DFT results

HSE06 gives the neutral Pd vacancy (V_{Pd}) (next to 12 Pd) in cubic Pd7Rh (Fm-3m) (supercell size: 32 atoms) a density of states within about 0.4 eV of the Fermi energy of 1.141 states/eV per atom.
HSE03 gives cubic Cu4InSc (F-43m) (remark: doubtful) a density of states within about 0.4 eV of the Fermi energy of 0.196 states/eV per atom.
LDA predicts that the neutral Hf vacancy (V_{Hf}) in cubic HfNi4Pt (F-43m) (supercell size: 24 atoms) (remark: doubtful) has a density of states within about 0.4 eV of the Fermi energy of 1.490 states/eV per atom.
HSE06 gives orthorhombic B3CCo4Er4 (Fmmm) a density of states within about 0.4 eV of the Fermi energy of 0.305 states/eV per atom, a DOS spin polarization near E_F of 28.68 % and a max. atomic spin moment m_s of 2.951 Bohr magnetons.